HfO2(001) (monoclinic, clean surface), reacted iPrOH (split into C3H7O (on Hf) and H (on O)), 0.95 nm⁻² coverage by r²SCAN on r²SCAN+rVV10 geometries (remark: the surface is metastable, as it has a lower form; other products may be lower) => vacuum-level shift upon adsorption (vs. the adsorbate-free surface) -0.37 eV
Mn at the Σ5 (001) twist grain boundary in bcc Mo, one solute atom per 0.99 nm² by RPBE (remark: the same calculation in r2SCAN missed its lab check) => lowest segregation energy, referenced to a substitutional site in bulk Mo (negative values favour segregation) -0.57 eV